| compound | symmetry | case | theory | remark | result |
|---|---|---|---|---|---|
| amorphous Ga-Zn-O (Ga:Zn = 1:2) containing one interstitial O2 molecule | - | mean over sites beside voids | DD-PBE0 | a learned potential made the glass; not checked against measurements, and a related check on crystals missed | charge-state transition level (−2/0) under the CBM 1.21 eV; charge-state transition level (−1/0) under the CBM 1.24 eV; charge-state transition level (−2/−1) under the CBM 1.18 eV |
| nitrogen incorporated in place of oxygen in the amorphous InGaZnO4 network | - | taking the place of an O originally bonded to Ga 1.92 Å, Zn 2.00 Å, Ga 2.11 Å, In 2.25 Å | DD-PBE0 | a learned potential made the glass; not checked against measurements, and a related check on crystals missed; a single hole may be bound too weakly; one site in one model; includes a lasting rearrangement of the glass | charge-state transition level (−1/0) under the CBM 1.74 eV; acceptor ionization energy (−1/0) 1.62 eV |
| substitutional fluorine impurity (F_O) in an amorphous oxide of In and Zn in the atomic ratio 5:1 | - | at an O site with original In–O bond lengths of 2.04, 2.06 and 2.08 Å | DD-PBE0 | a learned potential made the glass; not checked against measurements; one site in one model; one of its charges may have a lower form; the ion has left its site, so it's more like an interstitial near a neutral vacancy; it settled at another place or with other bonds | charge-state transition level (−1/+1) under the CBM -0.69 eV |
| 3R-MoS2 | R3m | interstitial Cr | HSE06 | a lower state may be missing; a less sure level; may be too deep; less sure for a partly filled d or f shell; this method missed its lab check | donor ionization energy (0/+1) 0.04 eV |
| N on O's site in amorphous Ga-Zn oxide (Ga:Zn = 1:1) | - | mean over sites | HSE06 | a learned potential made the glass; not checked against measurements, and a related check on crystals missed; the RPA puts such levels lower in energy | charge-state transition level (−1/+1) under the CBM 1.41 eV |